Mo-Ta-W compound MoTaW₂ (Cmm2, No. 35); PET-OMat-S (machine-learned potential); bulk modulus K: 257 GPa
Sr₃Si₂Sb₄ (C2/c, No. 15); GGA-PBEsol; bulk modulus K: 36 GPa
Ti₃CoSi₈ (titanium cobalt silicide) (Pm3̄m, No. 221); GGA-PBEsol; bulk modulus K: 107 GPa
Cu₂CrSnS₄ (copper chromium tin sulfide) (I4̄2m, No. 121); MACE-MPA-0 (machine-learned potential) (remark: doubtful: it relaxed to a cell whose proportions differ from the given one's by over 8%); bulk modulus K: 61 GPa
PTaO₄ (Cmmm, No. 65); GGA-PBEsol; bulk modulus K: 281 GPa
HfTe₂ (hafnium telluride) (P3̄m1, No. 164); PBE+D3(BJ); bulk modulus K: 33 GPa
La₂ScInO₆ (lanthanum scandium indium oxide) (P2₁/c, No. 14); MACE-MPA-0 (machine-learned potential); bulk modulus K: 150 GPa
ZrNb (Cmmm); r²SCAN; bulk modulus K: 125 GPa
Rh-Co-Cu-Al compound RhCoCuAl (F4̄3m, No. 216); MACE-MPA-0 (machine-learned potential); bulk modulus K: 176 GPa
NaCuI2 (P4/mmm); LDA; bulk modulus K: 39 GPa
YIn₂N₃ (yttrium indium nitride) (Immm, No. 71), at the lattice parameters of YSc₂N₃; GGA-PBEsol; bulk modulus K: 236 GPa
HgMg₃S₂Se₂ (P3m1, No. 156); SevenNet-0 (machine-learned potential); bulk modulus K: 47 GPa
TiWC₂ (titanium tungsten carbide) (P4/mmm, No. 123); SevenNet-0 (machine-learned potential); bulk modulus K: 343 GPa
cubic perovskite CsSnF₃; GGA-PBEsol; bulk modulus K: 48 GPa
AlCNi3 (Pm-3m), on the lattice of MgCNi3; MACE-MPA-0 (machine-learned potential); bulk modulus K: 163 GPa
LuLaCrGa6 (F-43m); PET-OMat-S (machine-learned potential); bulk modulus K: 78 GPa